With PET-MAD-S 1.6 (machine-learned potential), we obtain for AuCu₅ intermetallic (space group No. 189) a C44 of 39.04 GPa, a ν (Hill average) of 0.356, a vL (polycrystal) of 4.160 km/s, an isotropic aggregate VS of 1.966 km/s and a Debye temperature derived from elastic moduli of 283.1 K.
Calculations on MgS₃Se₂Zn₄ (space group No. 160) with MACE-MPA-0 (machine-learned potential) yield a C44 of 22.41 GPa, a ν (Hill average) of 0.310, a vL (polycrystal) of 4.881 km/s, an isotropic aggregate VS of 2.560 km/s and a Debye temperature derived from elastic moduli of 303.2 K.
With EAM (force field), we obtain for Co₂NiPt₃ intermetallic (space group No. 156) a C44 of 57.55 GPa, a ν (Hill average) of 0.377, a vL (polycrystal) of 4.296 km/s, an isotropic aggregate VS of 1.908 km/s and a Debye temperature derived from elastic moduli of 273.5 K.
Calculations on KTlPb2Br6 (space group R3) with PET-OMAD-S (machine-learned potential) yield a C44 of 7.51 GPa, a ν (Hill average) of 0.377, a vL (polycrystal) of 2.271 km/s, an isotropic aggregate VS of 1.010 km/s and a Debye temperature derived from elastic moduli of 101.6 K.